Calculated properties

MoOBr₃ adspecies on the Si termination of Mo₅Si₃(110) / detailed balance with unit sticking on optB88-vdW//rev-vdW-DF2 (remark: the same calculation in rev-vdW-DF2 missed its lab check on binding energies) / log10 of the desorption rate constant in s⁻¹ (200 °C): -17.1 / log10 of the desorption rate constant in s⁻¹ (300 °C): -10.7 / log10 of the desorption rate constant in s⁻¹ (400 °C): -6.2